First-principles data

Q: What does PET-OMAD-S (machine-learned potential) give for Ga₄CuIr₃La₂ (P4̄m2, no. 115) (ε_biax = -1% in the (110) plane)?
A: The E_strained − E_unstrained is -0.029 meV atom⁻¹ and the average in-plane stress (σ_xx + σ_yy)/2 (tensile > 0) is 0.054 GPa.